Compound; Space group; Case; Method; Remark; Result
Cu2ScN2I; I-4m2; (100) slab, 6.1 Å thick film; PBE; -; WF 5.33 eV
InGaPAs; Cm; (010) surface, 4.1 Å film; PBE+D3; doubtful: it includes the strain energy of another functional's geometry; surface formation energy 0.54 J m⁻²
Zr3MoN4; P-6m2; -; rSCAN; -; mean density of states in a window of roughly ±0.4 eV centred on EF 0.509 states/eV per atom
GeSi3; C2/m; -; PBEsol; -; "lattice constant a 12.88 angstrom; b-axis length 3.891 angstrom; lattice parameter c 6.731 angstrom"
SrLa2S2Se2; Cc; P replacing S (P_S) (site 1 of 2), dopant: P, 25%; PW91; doubtful; "net magnetic moment of the simulation cell (spin only) 0.500 μ_B; maximum local spin moment 0.093 μ_B"
Y2CH2; P-3m1; (11-20) slab, 3.6 Å thick film; PBE; -; EA 1.70 eV
Pb5S3Se2; Immm; (010) slab, 12.2 Å thick film; r2SCAN; -; ionization potential (IP) 4.62 eV
Zr3CN2; P-3m1; -; PBEsol; -; formation energy from the elements -1.65 eV atom⁻¹
PtNi3Ge2Si2; Pm; neutral Pt self-interstitial (Pt_i), 32 atoms per supercell; PBE; -; mean density of states in a window of roughly ±0.4 eV centred on EF 0.316 states/eV per atom
ScIn2AlN4; P2/m; -; PBEsol; -; bulk elastic modulus 203 GPa
WGeSi; I4mm; (110) slab, 13.9 Å thick film; r2SCAN; -; calculated electronic band gap 0.00 eV
2H-MoSSe; -; P replacing S (P_S), 1-in-8 doping, with +1.5% equibiaxial strain parallel to (0001); PBE+D3(BJ); -; substitution energy 1.57 eV
Li4CaN2; I4_1/amd; -; MACE-MPA-0+D3(BJ) (machine-learned potential); -; formation energy from the elements -0.64 eV atom⁻¹
epsilon-zirconium dihydride; -; neutral B in an interstitial position (B_i), supercell of 24 atoms, under hydrogen-rich conditions; LDA; doubtful: it includes the strain energy of another functional's geometry; formation energy 1.33 eV
MgZnO2; I4_1/amd; (001) slab, 6.5 Å thick film; PBE; -; ionization potential (IP) 4.56 eV
hexagonal rhenium diboride; -; Al replacing B (Al_B), 1 of 16 replaced; PBEsol; -; "lattice constant a 2.935 angstrom; lattice parameter c 7.572 angstrom; average distance from the dopant site to its 3 nearest neighbors 2.029 angstrom; relative change in mean atomic volume 4.243 %"